DFT results

Sr4CaAg2 in P21/m
functional: r²SCAN
Bader partial charge averaged over Sr sites: 1.01 e
Bader partial charge averaged over Ca sites: 0.43 e
Bader partial charge averaged over Ag sites: -2.24 e